Simulation summary

MoSTe (R3m), at 1 GPa | PBE+D3(BJ) | volumetric change: -1.732 %
α-quartz SiO2 (P3221), at 3 GPa | PBEsol | volumetric change: -7.531 %
TaVSe5 (I4mm), at 3 GPa | PBEsol | volumetric change: -6.659 %
hexagonal Co3Rh (P-6m2), at p = 5 GPa | PBEsol | volumetric change: -1.933 %
rhombohedral HgPbSSe (R3m), at p = 4 GPa | PBEsol | volumetric change: -5.251 %
hexagonal WPCl (P-6m2), at p = 0.5 GPa | PBE+D3(BJ) | volumetric change: -0.785 %
tetragonal AgY2O4 (I4/mmm), at p = 16 GPa | PBEsol | volumetric change: -8.934 %
rhombohedral HgGeO3 (R32), at p = 3 GPa | PBEsol | volumetric change: -1.739 %
rhombohedral GeSi3C4 (R3m), at p = 15 GPa | PBEsol | volumetric change: -7.438 %
tetragonal ReWO6 (P4/mmm), at p = 12 GPa | PBEsol | volumetric change: -4.231 %
tetragonal Ti3CaSr2O9 (P4/mmm), at p = 6 GPa | PBEsol | volumetric change: -2.967 %
tetragonal Ni3Co2Si10 (I4/mmm), at p = 6 GPa | PBEsol | volumetric change: -3.055 %